Calculated properties

Calculations on Hg incorporated on the Ga sublattice in CCr2Ga MAX phase [P63/mmc, No. 194] (1 of 8 replaced) with mBEEF (remark: doubtful: it includes the strain energy of another functional's geometry) yield a ΔE_sub of -0.45 eV.
With r2SCAN+rVV10, we obtain for a 2D sheet of trigonal NiS4Ta2 [P-3m1, No. 164] (1 layer thick) (remark: doubtful: differences from other cells or methods may come from unequal k-meshes, smearings or other settings) a maximum local spin moment of 0.923 μB.